Compound & System & Theory & Remark & Decrease in IR intensity per cell (single-line equivalent, matched by peak height) [km/mol] \\
\hline
α-cristobalite SiO2(101) surface with 4.9 single silanol groups per nm² & loss peak (mostly the umbrella of CH3 bonded to Si) in the infrared difference spectrum (after less before, reacting groups only, field normal to the surface, 20 cm-1 line width) of the step O-SiMe3* + ZrCp(NMe2)3 → O-Zr(C5H5)(NMe2)2* + SiMe3(NMe2) (earlier: SiMe3(NMe2) binds at O-H and loses NMe2 as HNMe2), 1.6 nm² per periodic cell & r²SCAN+rVV10 & not checked against measurements; the product may have lower forms & 15 \\